Computed values

## Ag₂AsPSe₄ (#1)
r2SCAN+rVV10 and r2SCAN results
remark: signs depend on the cell's orientation
e21: -0.11 C/m²
e22: -0.25 C/m²
e23: -0.16 C/m²
e24: 0.01 C/m²
e25: -0.02 C/m²
e26: 0.05 C/m²